{"compound": "Sc₂GeSe₄ (100) surface", "space_group": "C2/m", "method": "r2SCAN+rVV10", "surface energy γ [J/m^2]": 0.2}
{"compound": "Pt₄GdCa (100) surface", "space_group": "F4̄3m", "method": "DFT-r2SCAN", "surface energy γ [J/m^2]": 1.4}